DFT results

(100) cleavage through a layer of substitutional S on Mo sites in cubic molybdenum (space group Im-3m) (2.52 S atoms/nm² (1 per 4 primitive surface cells), charge-neutral supercell, cleaved between atomic layers 1.58 Å apart) was studied in r2SCAN+rVV10 on r2SCAN geometries (remark: the same calculation in r2SCAN missed its lab check; r2SCAN probably overstates the clean faces' magnetism), where its segregation energy per S atom from the bulk to the relaxed fracture surface (negative for an embrittler) equals -3.12 eV and its relative change in relaxed W_sep vs. the pure crystal equals -16.8 %.